Calculated properties

compound	space group	case	theory	remark	3D migration barrier [eV]	energy of the highest solute–vacancy exchange transition state above the lowest-energy solute–vacancy pair [eV]
TiN (titanium(III) nitride)	Fm-3m, cubic	beryllium diffusion via vacancies, on the Ti sublattice, in a pair with one Ti vacancy	r²SCAN	not checked against measurements; activation energies built on it missed their lab check	3.08	3.08